Simulation summary

Ta2YN4 in Cmcm, no. 63, Cr in dilute solid solution
functional: r2SCAN
heat of solution of Cr: -0.77 eV
heat of solution of Cr at saturation: -0.08 eV
change of volume by one atom of Cr: -2.6 Å³

Ti8C2N3 in C2/m, dilute Cr solute
functional: r2SCAN
heat of solution of Cr: 1.19 eV
heat of solution of Cr at saturation: 1.19 eV
change of volume by one atom of Cr: -1.4 Å³

Ti2CN in P4/mmm, no. 123, Cr in dilute solid solution
functional: r2SCAN
heat of solution of Cr: 0.34 eV
heat of solution of Cr at saturation: 0.34 eV
change of volume by one atom of Cr: -1.7 Å³

V2TaC2 in R-3m, no. 166, Cr in dilute solid solution
functional: r2SCAN
heat of solution of Cr: 0.68 eV
heat of solution of Cr at saturation: 0.68 eV
change of volume by one atom of Cr: -0.1 Å³

ordered TiGe0.5Si0.5 in P21/m, no. 11, Cr in dilute solid solution
functional: r2SCAN
heat of solution of Cr: 0.50 eV
heat of solution of Cr at saturation: 0.84 eV
change of volume by one atom of Cr: -1.2 Å³

ordered TiGe0.5Si1.5 in Pmmn, no. 59, Cr in dilute solid solution
functional: r2SCAN
heat of solution of Cr: 0.52 eV
heat of solution of Cr at saturation: 1.22 eV
change of volume by one atom of Cr: -2.6 Å³

Ti8GaN4 in I4/m, no. 87, Cr in dilute solid solution
functional: r2SCAN
heat of solution of Cr: 0.24 eV
heat of solution of Cr at saturation: 0.24 eV
change of volume by one atom of Cr: 1.2 Å³

Nb4GaC2 in Cmcm, dilute Cr solute
functional: r2SCAN
heat of solution of Cr: 0.78 eV
heat of solution of Cr at saturation: 0.78 eV
change of volume by one atom of Cr: -4.3 Å³

Zr3MgN4 in I4/mmm, no. 139, Cr in dilute solid solution
functional: r2SCAN
heat of solution of Cr: -0.10 eV
heat of solution of Cr at saturation: 0.59 eV
change of volume by one atom of Cr: -2.1 Å³

Zr3C2 in R-3m, no. 166, Cr in dilute solid solution
functional: r2SCAN
heat of solution of Cr: 1.77 eV
heat of solution of Cr at saturation: 1.77 eV
change of volume by one atom of Cr: -5.2 Å³

WTa3 in Immm, no. 71, Cr in dilute solid solution
functional: r2SCAN
heat of solution of Cr: 0.47 eV
heat of solution of Cr at saturation: 0.47 eV
change of volume by one atom of Cr: -3.8 Å³
binding energy of Cr with a vacancy: 0.16 eV

Zr4GaN3 in P63/mmc, no. 194, Cr in dilute solid solution
functional: r2SCAN
heat of solution of Cr: 1.17 eV
heat of solution of Cr at saturation: 1.17 eV
change of volume by one atom of Cr: 2.4 Å³

Zr2GeN in P63/mmc, dilute Cr solute
functional: PBEsol
heat of solution of Cr: 1.05 eV
heat of solution of Cr at saturation: 1.18 eV
change of volume by one atom of Cr: -8.8 Å³

Ti5N2 in C2/c, dilute Cr solute
functional: r2SCAN
heat of solution of Cr: 1.04 eV
heat of solution of Cr at saturation: 1.04 eV
change of volume by one atom of Cr: -3.3 Å³

MAX-phase GaNb2C, Cr in dilute solid solution
functional: r2SCAN
heat of solution of Cr: 0.65 eV
heat of solution of Cr at saturation: 0.70 eV
change of volume by one atom of Cr: -1.9 Å³